First-principles data

| formula | symmetry | theory | static refractive index n(0) | high-frequency dielectric constant ε$_{∞}$ | n at 589 nm | double refraction at long wavelengths | birefringence Δn at 589 nm | energy at which direct absorption first reaches 1 per micrometre [eV] |
|---|---|---|---|---|---|---|---|---|
| ZnAu$_{2}$Br$_{4}$ | I-42m | r2SCAN+rVV10 shifted to the HSE06 gap | 2.16 | 4.66 | 2.34 | 0.029 | 0.009 | 1.92 |
| ScPSe$_{4}$ | C2/m | r2SCAN+rVV10 shifted to the HSE06 gap | 2.70 | 7.30 | 3.25 | 0.339 | 0.787 | 1.97 |